Simulation summary

Compound & Symmetry & Case & Theory & Remark & Result \\
\hline
O3/α-cristobalite SiO2(101) with 4.9 NH2 nm⁻² & - & 0.61 intact molecules per nm² & ωB97M-V//r2SCAN+rVV10 & not checked against measurements; the surface is metastable, as it has a lower form; at best metastable, as a reacted form is lower in r2SCAN+rVV10 & adsorption energy (negative if bound) -0.10 eV \\
wurtzite GaN & P63mc & Ca on Ga's site next to Sn on Ga's site, charge +1, spin 1/2, about C1 symmetry, nucleus: Ca with 5 N at 2.19 to 2.96 Å, part of the defect, 2.24 Å from the atom with the most spin & HSE06 & - & quadrupole coupling eQVzz/h of ⁴³Ca -2.94 MHz; field-gradient asymmetry η 0.80; net spin on the atom (in its Voronoi cell) 0.042 electrons; net s spin on the atom (in its PAW sphere) 0.005 electrons; net p spin on the atom (in its PAW sphere) 0.012 electrons; net d spin on the atom (in its PAW sphere) 0.027 electrons \\
monoclinic ZrO2 & P21/c & S on O's site, charge +1, spin 1/2, on the O site with 3 Zr at a mean 2.09 Å, about C1 symmetry, nucleus: Zr with 6 O at 2.06 to 2.27 Å and 1 S at 2.45 Å, 2.45 Å from the atom with the most spin & r2SCAN on HSE06 geometries & this charge is never the stable one; the isotropic part is numerically unsure by about 3 MHz; the isotropic part lacks core polarization; in a test radical the isotropic part was over 25% off the all-electron value & isotropic ⁹¹Zr hyperfine coupling a -5.58 MHz \\
amorphous indium-gallium oxide (1:2 In:Ga) & - & O atom (bonded to 3 In and 1 Ga; 3.18 Å from the defect) at an O vacancy holding one H (charge +1; as H on metal; the missing O was bonded to 2 In and 2 Ga; nearest metals Ga at 1.9 Å, In at 2.1 Å, In at 2.3 Å, Ga at 2.5 Å and Ga at 3.7 Å) & r²SCAN & such values missed their lab check; a learned potential made the glass; the structure isn't a minimum in HSE06 & quadrupole coupling C_Q of ¹⁷O 2.93 MHz; field-gradient asymmetry η 0.67 \\
fluorinated (-111) facet of m-HfO2 carrying 18.3 F per nm² & - & one impact of a neutral 25 eV Kr atom, vertical incidence, aimed 0.1 Å from the highest Hf, line passing 0.54 Å from an F at z = +1.8 Å and 0.10 Å from an Hf at z = 0 (z up from the top), slab 0 K, at the projectile's peak force & r2SCAN+rVV10 on r2SCAN geometries & not checked against measurements; one trajectory, not a mean & potential energy (relative to the slab at rest and the projectile far away) 6.46 eV \\
amorphous In-Ga-Zn oxide (In:Ga:Zn = 3:2:1) & - & Ga atom (bonded to 4 O; 3.44 Å from the defect) at interstitial H (charge -1; as H on metal; nearest metals Zn at 1.8 Å, In at 1.8 Å, In at 2.7 Å, Zn at 3.3 Å and Zn at 3.3 Å) & r²SCAN & such values missed their lab check; a learned potential made the glass; usually not the lowest form at this charge & quadrupole coupling C_Q of ⁷¹Ga 22.1 MHz; field-gradient asymmetry η 0.45 \\
solid Pd(C11H5F6N2)(hfac) (C11H5F6N2 has SMILES FC(F)(F)c1cc(C(F)(F)F)c(-c2ccccn2)[n-]1) & - & molecular crystal, space group P-1, 8 formula units per primitive cell & rev-vdW-DF2 & this method missed its lab check on differences between like compounds; this functional's sublimation energies depend on the pseudopotentials & static sublimation energy (no vibrations) 139.6 kJ/mol; sublimation enthalpy at 298 K (estimated as the static energy minus 2RT) 134.7 kJ/mol; energy to separate the crystal into unrelaxed molecules 145.2 kJ/mol; energy change of a free molecule on relaxing from its shape in the crystal -5.5 kJ/mol \\
the reaction N2H4* → NH2NH* + H* on Ru(0001) precovered with 1.3 dmpd per nm² & - & 1.59 nm² cell, dmpd: 2,4-dimethylpentadienyl & rev-vdW-DF2 & this method missed its lab check on clean surfaces' barriers; the clean surface's cell may differ in width & energy of the transition state less that on the clean surface, both relative to the gas 0.27 eV \\